ZnCa4O5 (space group I4/m), (110) facet, 5.3 Å film | RPBE (remark: doubtful) | calculated band-gap energy 2.3 eV
L12 FeNi3 (space group Pm-3m) | PBEsol | E_form -0.1 eV/atom